GeSi5 (001) in #13, d_slab = 12.3 Å, hydrogen termination by hybrid DFT (HSE06) → electron affinity χ 3.6 eV
Nb2Te3 (010) in #11, film 8.9 angstroms in thickness by hybrid DFT (HSE06) (remark: doubtful: this k-mesh is coarse for a metal) → WF 4.8 eV
BaScSn in P4/nmm by r2SCAN+rVV10 → electronic density of states near the Fermi level (within about 0.2 eV) 1.142 states/eV per atom
ZnBi2F8 (010) in #12, film 11.0 angstroms in thickness by DFT (PBEsol) → ionisation energy 7.6 eV
Rb3Ag3As2 in #166 by DFT (r2SCAN) → me* 0.34 m_e
ZrSn3Se8 in #10 by rVV10 → ΔEf -0.5 eV atom⁻¹
Ag4TeSe5 in #87, S incorporated on the Se sublattice (S_{Se}) (next to 5 Ag and 1 Te), 1 out of 15 by hybrid DFT (HSE06) (remark: doubtful: it includes the strain energy of another functional's geometry) → substitutional energy 0.1 eV
InGa3P4 in Amm2, Zn substituting for In, 1 in 4 by r2SCAN+rVV10 → substitutional energy 0.5 eV